FeI3O9 [#173], uniaxial strain ∥ [0001]: +1.6%
functional: GGA-PBE
remark: not the ground state
mean atomic volume: 15.8 Å³ per atom

RbYCdN2 [P-4m2]
functional: PET-MAD-S 1.6 (machine-learned potential)
mean atomic volume: 23.7 Å³ per atom

PbSi5Ge4C2 [#8], under biaxial strain of +1.5% in the (001) plane, other dimensions fixed
functional: LDA
average DOS within approximately ±0.4 eV of the Fermi level: 0.119 states/eV per atom

CoCuIn2 intermetallic [#123]
functional: GGA-PBEsol
remark: not the ground state
net magnetic moment μ: 0.16 μB per atom

murdochite-type Ni6MnO8 [Fm-3m]
functional: PBE+U
cell parameter a: 8.403 Å
lab value: a = 8.306 Å (cubic, powder X-ray diffraction)

manganese titanium oxide (MnTi3O7) [#11]
functional: r²SCAN
net magnetic moment μ: 0.00 μB per atom

TiSi2O6 [C222]
functional: GGA-PBEsol
calculated bandgap energy: 4.24 eV

moschelite (HgI)
functional: rev-vdW-DF2
harmonic mean of the directional hole effective masses: 0.546 m_e